Calculated properties

SnCdSeTe (Pm) (on the lattice of SnGeSeTe) was studied in GGA-PBEsol, where its mean distance to the closest neighbouring atom equals 2.822 angstrom and its avg. NN distance at the Cd site (4 neighbors) equals 2.877 angstrom.